{"compound": "SiC", "space_group": "F-43m", "system": "recoiling C atom, bonded to 4 Si, 184-atom cell at 0 K, kicked about 3° off [-1-1-1], 3° from pointing at a bonded neighbour, on a line that passes 0.1 Å from the Si atom 1.9 Å ahead, one trajectory after a recoil of 46.9 eV", "method": "r2SCAN molecular dynamics", "potential energy over the perfect crystal's (at 2.46 fs) [eV]": 12.32, "potential energy over the perfect crystal's (at 3.31 fs) [eV]": 25.58, "potential energy over the perfect crystal's (at 4.78 fs) [eV]": 33.29, "potential energy over the perfect crystal's (at 7.37 fs) [eV]": 6.97, "potential energy over the perfect crystal's (at 11.27 fs) [eV]": 6.77, "potential energy over the perfect crystal's (at 15.88 fs) [eV]": 13.46}
{"compound": "MgO", "space_group": "Fm-3m", "system": "recoil event initiated on the oxygen sublattice, 24.8 eV PKA bonded to 6 Mg, 184-atom supercell, 0 K, recoil along [-0.24 -0.73 1], 37° from the direction to a bonded neighbor, impact parameter 0.7 Å relative to the O atom 2.9 Å ahead, single trajectory", "method": "r²SCAN", "remark": "not checked against measurements", "potential energy over the perfect crystal's (at the trajectory's highest frame) [eV]": 19.30}
{"compound": "SiGe", "space_group": "F-43m", "system": "recoiling Ge atom, bonded to 4 Si, 144-atom cell at 0 K, kicked along [0.17 -1 0.01], 48° from pointing at a bonded neighbour, on a line that passes 1.6 Å from the Si atom 4.3 Å ahead, one trajectory after a recoil of 18.8 eV", "method": "HSE06 on r2SCAN geometries", "remark": "not checked against measurements", "potential energy over the perfect crystal's (at the trajectory's highest frame) [eV]": 15.54}
{"compound": "Al2O3", "system": "recoil event initiated on the oxygen sublattice, corundum phase, site bonded to 4 aluminum atoms, 190-atom box at 0 K, one simulation with 24.8 eV transferred to the atom, knock-on in the [-0.77 -0.23 1 0.05] direction, 53° from head-on with a bonded neighbor, initial line of flight missing the oxygen atom 2.5 Å ahead by 0.6 Å", "method": "HSE06 on r2SCAN geometries", "remark": "not checked against measurements", "potential energy over the perfect crystal's (at the trajectory's highest frame) [eV]": 19.94}
{"compound": "HfO2", "system": "recoil event initiated on the oxygen sublattice, monoclinic baddeleyite structure, axes a < b < c, β = 99°, bonded to 3 Hf, 192-atom cell at 0 K, kicked about 3° off the line of one of its bonds, towards that neighbour, 3° from pointing at a bonded neighbour, 68° from the c axis, on a line that passes 0.1 Å from the Hf atom 2.0 Å ahead, one trajectory after a recoil of 35.7 eV", "method": "HSE06 on r2SCAN geometries", "remark": "not checked against measurements; the pseudopotentials are a few % off in the closest collision", "potential energy over the perfect crystal's (at the trajectory's highest frame) [eV]": 32.94}
{"compound": "AlN", "space_group": "P6_3mc", "system": "recoil event initiated on the nitrogen sublattice, wurtzite-type, 192-atom supercell at 0 K, one trajectory, recoil atom 4-fold coordinated by Al, launched with 29.7 eV along [-0.79 -0.21 1 -0.34], 40° from head-on with a bonding partner, Al atom 1.5 Å along the launch line and 1.2 Å off it", "method": "RPBE on r2SCAN geometries", "remark": "not checked against measurements", "potential energy over the perfect crystal's (at the trajectory's highest frame) [eV]": 22.45}
{"compound": "Si3N4", "system": "recoiling N atom, β-Si3N4 structure, off the threefold axes, bonded to 3 Si, 182-atom cell at 0 K, kicked along [0.1 -0.05 -0.05 1], 38° from pointing at a bonded neighbour, on a line that passes 1.1 Å from the Si atom 1.4 Å ahead, one trajectory after a recoil of 20.6 eV", "method": "r2SCAN molecular dynamics", "potential energy over the perfect crystal's (at 2.72 fs) [eV]": 3.36, "potential energy over the perfect crystal's (at 3.45 fs) [eV]": 5.14, "potential energy over the perfect crystal's (at 5.06 fs) [eV]": 8.09, "potential energy over the perfect crystal's (at 7.81 fs) [eV]": 7.57, "potential energy over the perfect crystal's (at 11.77 fs) [eV]": 10.14, "potential energy over the perfect crystal's (at 18.28 fs) [eV]": 14.72}
{"compound": "Si", "space_group": "Fd-3m", "system": "recoil event initiated on the silicon sublattice, single 13.1 eV recoil along [-0.46 -1 -0.53] in a 144-atom cell at 0 K, 4-fold Si coordination, launched 60° from the vector to a bonded neighbour, initial line of flight passing 0.8 Å from the Si atom 4.4 Å ahead", "method": "HSE06 on r2SCAN geometries", "remark": "not checked against measurements", "potential energy over the perfect crystal's (at the trajectory's highest frame) [eV]": 11.68}